compound, symmetry, system, method, remark, result
clean (110) face of TiO₂ in the rutile structure, -, surface O atom (bonded to 3 Ti; 1.1 Å below the surface's top heavy atom; one of 12 alike), r2SCAN on r2SCAN+rVV10 geometries, -, "Bader charge of O (ground state) -1.19 e; Bader charge of O (with the core hole, counting its charge) -0.76 e"
amorphous SiO2 with 4.1 OH per nm², -, "reaction O-H* + Hf(NMe2)4 → O-Hf(NMe2)3* + HNMe2 (Hf(NMe2)4 = tetrakis(dimethylamido)hafnium) at a full inhibitor layer of tris(dimethylamino)(methyl)silane (bound by SiMe(NMe2)3 + H* → SiC5H15N2* + C2H7N; 1.4 per nm²), 1.45 nm² cell", r2SCAN+rVV10, one patch of a glass that a learned potential made; the slab has a lower form, reacting H-N distance at the transition state 1.06 Å; reacting Hf-O distance at the transition state 3.19 Å; reacting O-H distance at the transition state 1.62 Å; reacting Hf-N distance at the transition state 2.26 Å
vapor-phase elimination of atomic F from SnF(OH)₃ to give Sn(OH)₃, -, -, r2SCAN-D4//ωB97X-D3(BJ), not checked against measurements, bond dissociation energy at 0 K 4.70 eV
elementary step CHCCCHC* → CHCC* + CHC* over the Si termination of C49-TiSi₂(021) indexed with a < c < b, -, -, optB88-vdW//rev-vdW-DF2, not checked against measurements; the surface itself rearranges, reaction energy (each species adsorbed separately) 0.17 eV
amorphous InGaZnO4, -, "Ga atom (with a share of the trapped electrons; neighbours O at 1.84, 1.90 and 1.99 Å; nearest metal Zn at 2.51 Å; 1.69 Å from the defect) at an O vacancy (charge 0; the missing O was bonded to 1 In, 1 Ga and 2 Zn; nearest metals Ga at 1.7 Å, Zn at 1.8 Å, Zn at 2.3 Å, In at 2.4 Å and Zn at 3.2 Å)", LAK on r2SCAN geometries, such values missed their lab check; a learned potential made the glass, quadrupole coupling C_Q of ⁷¹Ga -25.2 MHz; field-gradient asymmetry η 0.76
an isolated pair of neutral Kr and Nb atoms, -, "lowest electronic state found, head-on collision, by centre-of-mass energy", scalar-relativistic CCSD(T), not checked against measurements, distance of closest approach (at 1 eV) 2.284 Å; distance of closest approach (at 3 eV) 2.057 Å; distance of closest approach (at 10 eV) 1.771 Å; distance of closest approach (at 30 eV) 1.481 Å; distance of closest approach (at 100 eV) 1.169 Å; distance of closest approach (at 300 eV) 0.898 Å
F⁻ formation from gas-phase SeF₂⁻ by neutral loss of SeF, -, -, ωB97M-V//ωB97X-D3(BJ), not checked against measurements, dissociation energy at 0 K 2.29 eV
"amorphous Si₃N₄, surface groups: 4.3 NH₂/nm² + 4.3 NH/nm²", -, "reaction [C2H2N3]* + Mo(CO)6 → [C2H2N3]Mo(CO)5* + CO at a full inhibitor layer of 1,2,4-triazole (bound by triazole + NH2* → C2H2N3* + NH3; 3.4 per nm²), less one molecule per cell,, simulation cell cross-section 1.16 nm²", optB88-vdW//r2SCAN+rVV10, not checked against measurements; its edge-sharing tetrahedra may be unusually reactive; one patch of a glass that a learned potential made; the slab has a lower form, transition-state energy (relative to the separated reactants) 0.45 eV; activation barrier (from the adsorbed state) 1.33 eV; reaction energy (from the separated reactants to the adsorbed products) -0.43 eV; reaction energy (from the separated reactants to the separated products) -0.08 eV
Al3Sc, Pm-3m, "S trapped at a vacancy of Al, S next to 8 Al and 4 Sc, including the vacancy's formation, S taken from S2 gas, removed Al referred to the pure element", r2SCAN+rVV10 on rescaled r2SCAN geometries, not checked against measurements, solution energy (without zero-point energy) -0.12 eV; solution energy (with zero-point energy from r2SCAN) -0.12 eV
TiIrGe, Pnma, r2SCAN-optimized geometry with lattice parameters b < a < c, LAK + Boltzmann transport with a constant mean free path, the same calculation in r2SCAN missed its lab check, apparent carrier density from the size of the mean Hall coefficient at 295 K 12.2 ×10²² cm⁻³; Hall mobility at 295 K per nm of mean free path 0.299 cm²/(V s)
CH₂CCHCCH(ads) on Mo(110), -, -, detailed balance with unit sticking on RPBE//rev-vdW-DF2, the same calculation in rev-vdW-DF2 missed its lab check on binding energies, log10 of the desorption rate constant in s⁻¹ (200 °C) -27.6; log10 of the desorption rate constant in s⁻¹ (300 °C) -19.2; log10 of the desorption rate constant in s⁻¹ (400 °C) -13.4
A-lanthana, -, "oxygen divacancy (Vac_O–Vac_O), charge +1, spin 1/2, on the O site with 6 La at a mean 2.73 Å and the O site with 4 La at a mean 2.39 Å, about Cs symmetry, nucleus: La with 5 O at 2.32 to 2.77 Å, 4.09 Å from the atom with the most spin, mean of 2 alike", PBEsol on HSE06 geometries, "hardly checked against measurements for such a metal; the orbital term is left out, and may be large; the isotropic part lacks core polarization", isotropic ¹³⁹La hyperfine coupling a 9.16 MHz; axial ¹³⁹La hyperfine coupling b (A∥ = a + 2b) 21.0 MHz
a free-standing (011) film of 8 cation layers cut from polar orthorhombic (Pca21) HfO2, -, "polar axis c, with 2 H2O taken up on each face and 1 × (H⁺ taken off on the positive face and H⁺ added on the negative face) per 37 Å² cell", r2SCAN+rVV10, not checked against measurements, "surface energy (mean of both faces, relative to the crystal and free H2O at 0 K) 0.43 J/m²; energy relative to the bulk monoclinic (P21/c) phase and free H2O at 0 K 168.5 meV per cation; energy of the crystal that it was cut from relative to the bulk monoclinic (P21/c) phase 44.8 meV per cation"
"thermal ALD of Ru on Ru(10-15) from Ru(acac)3, then H2O", -, "doses: 10 Pa for 2 s then 100 Pa for 10 s, with 5 s purges, acac: acetylacetonate", a mean-field microkinetic model on optB88-vdW//rev-vdW-DF2 (worse than guessing on published processes), "this model missed its lab check; every site acts as a step edge in the model; the precursor already loosens a ligand as it lands; the model has no sink for the precursor's carbon, so any that stays limits growth; no growth of Ru; that may be false, as this functional puts deposition too far uphill", net Ru growth per cycle (200 °C) 0.0066 atoms/nm²
the aqueous oxidation of the Si-Si bond of SiH2(OH)-Si(GeH3)3 (a cluster model of SiGe) by peracetic acid, -, "3 further explicit waters, etchant at 1 mol/L, an alternative to the lowest path found, multistep oxidation", ωB97M-V/SMD//B3LYP-D4, this method missed its lab check, Gibbs energy barrier at 25 °C (largest rise from the reactants or any minimum reached first) 84.3 kJ/mol
BaMg2Pb2, P4/nmm, r2SCAN structure, LAK + Boltzmann transport with a constant mean free path, not checked against measurements, "transverse orbital magnetoresistance Δρ/ρ (averaged over three axes, with field times mean free path at 100 T nm) 2.8 %; transverse orbital magnetoresistance Δρ/ρ (averaged over three axes, with field times mean free path at 1000 T nm) 130 %; longitudinal orbital magnetoresistance Δρ/ρ (averaged over three axes, with field times mean free path at 100 T nm) 1.1 %; longitudinal orbital magnetoresistance Δρ/ρ (averaged over three axes, with field times mean free path at 1000 T nm) 18 %"